Within HSE06 on r2SCAN geometries, a Zn atom (neighbours O at 1.91, 1.95 and 2.08 Å; H at 1.71 Å; nearest metal Zn at 2.58 Å; 1.71 Å from the defect) at an O vacancy holding two H (charge 0; as two H on metals; the missing O was bonded to 4 Zn; nearest metals Zn at 1.8 Å, Zn at 2.1 Å, Zn at 2.4 Å, Zn at 2.8 Å and Ga at 3.4 Å) in amorphous 1:3:6 indium-gallium-zinc oxide (remark: such values missed their lab check; a learned potential made the glass) is found to have a quadrupole coupling C_Q of ⁶⁷Zn of -22.6 MHz and a field-gradient asymmetry η of 0.59.
A Zn atom (bonded to 4 O; 2.39 Å from the defect) at an O vacancy (charge +2; the missing O was bonded to 4 Zn; nearest metals Zn at 1.7 Å, Zn at 2.4 Å, Zn at 2.7 Å, Zn at 2.9 Å and In at 3.1 Å) in amorphous In-Zn oxide (In:Zn = 1:5) was studied in HSE06 on r2SCAN geometries (remark: such values missed their lab check; a learned potential made the glass; includes a lasting rearrangement of the glass), where its quadrupole coupling C_Q of ⁶⁷Zn equals 19.3 MHz.
A Zn atom (bonded to 4 O; 2.99 Å from the defect) at an O vacancy holding two H (charge 0; as two H on metals; the missing O was bonded to 1 Ga and 3 Zn; nearest metals Ga at 1.8 Å, Zn at 2.1 Å, Zn at 2.2 Å, Zn at 3.1 Å and Zn at 3.2 Å) in amorphous ternary oxide containing gallium and zinc in a mole ratio of 1 to 2 was studied in HSE06 on r2SCAN geometries (remark: such values missed their lab check; a learned potential made the glass; includes a lasting rearrangement of the glass), where its quadrupole coupling C_Q of ⁶⁷Zn equals 28.4 MHz.
Within LAK on r2SCAN geometries, a Zn atom (bonded to 4 O; 2.82 Å from the defect) at an O vacancy (charge 0; the missing O was bonded to 1 Ga and 3 Zn; nearest metals Ga at 1.5 Å, Zn at 1.6 Å, Zn at 2.7 Å, Zn at 2.8 Å and Zn at 3.1 Å) in amorphous Ga-Zn oxide (Ga:Zn = 1:5) (remark: such values missed their lab check; a learned potential made the glass) is found to have a quadrupole coupling C_Q of ⁶⁷Zn of -28.0 MHz.
Within r2SCAN meta-GGA, a Zn atom (bonded to 4 O at 1.91 to 1.97 Å) in amorphous 2:1:3 indium-gallium-zinc oxide (defect-free, quenched sample 4) (remark: such values missed their lab check; a learned potential made the glass) is found to have a quadrupole coupling C_Q of ⁶⁷Zn of -20.5 MHz and a field-gradient asymmetry η of 0.60.
A Zn atom (bonded to 4 O at 1.91 to 2.08 Å) (the higher in coupling of 2 such) in amorphous ternary oxide containing gallium and zinc in a mole ratio of 1 to 1 (defect-free, quenched sample 8) was studied in HSE06 on r2SCAN geometries (remark: such values missed their lab check; a learned potential made the glass), where its quadrupole coupling C_Q of ⁶⁷Zn equals 25.0 MHz.
Within LAK on r2SCAN geometries, a Zn atom (with a share of the trapped electrons; neighbours O at 1.89 and 1.95 Å; nearest metal Zn at 2.56 Å; 1.77 Å from the defect) at an O vacancy with one H 3.7 Å away (charge -1; as H on metal; the missing O was bonded to 1 In and 2 Zn; the metals nearest to the vacant site are In at 1.7 Å, Zn at 1.8 Å, Zn at 1.9 Å, Zn at 2.5 Å and Zn at 3.2 Å) in amorphous InGaZnO4 of low density (5.24 g/cm³) (remark: such values missed their lab check; a learned potential made the glass; metals trap two of the electrons, and in HSE06 such forms are almost never as stable as charge +1) is found to have a quadrupole coupling C_Q of ⁶⁷Zn of 47.0 MHz and a field-gradient asymmetry η of 0.33.
A Zn atom (bonded to 4 O; to 5 O without the defect; 3.26 Å from the defect) at an O vacancy (charge +2; the missing O was bonded to 2 In and 2 Zn; nearest metals In at 2.4 Å, In at 2.4 Å, Zn at 2.5 Å, Zn at 2.5 Å and Zn at 2.8 Å) in amorphous ternary oxide containing indium and zinc in a mole ratio of 1 to 2 was studied in LAK on r2SCAN geometries (remark: such values missed their lab check; a learned potential made the glass; includes a lasting rearrangement of the glass), where its quadrupole coupling C_Q of ⁶⁷Zn equals 14.6 MHz.